DFT results

Pd9Te4 [P21/c] was studied in DFT (r2SCAN), where its ΔEf equals -0.32 eV atom⁻¹.
Within hybrid DFT (HSE06), the (20-1) surface of Ba2Cu(PO4)2 [C2/m] (ending in Ba over O, from the bulk band edges) is found to have an ionization potential (IP) of 5.70 eV.